α-GeTe (R3m), vanadium (V, which isn't a vacancy) on Ge's site by r²SCAN+rVV10 → V–Te nearest-neighbour bond length for charge 0 2.85 Å, off-center distance of the V dopant, charge state 0 0.23 Å